r2SCAN run on Cu₃GaS₄ (#121) finished: G-modulus = 27 GPa, modulus of elasticity in tension = 72 GPa
HSE06+D3 run on AgCdGaTe₃ (#8) finished: E_f = -0.34 eV per atom
r2SCAN run on Nb₂BeGe (#38) finished: G-modulus = 119 GPa, modulus of elasticity in tension = 294 GPa
G0W0 with spin-orbit coupling run on Ag₂ZnSiTeS₃ (#8) finished: calculated band gap E_g = 1.81 eV